monoclinic Hf<sub>3</sub>S<sub>5</sub>Te (space group Cm), sheet, 2 layers / DFT-LDA / WF: 5.3 eV
cubic Sc<sub>3</sub>TiN<sub>4</sub> (space group Pm-3m) / DFT-LDA / ΔH<sub>f</sub>: -2.3 eV/atom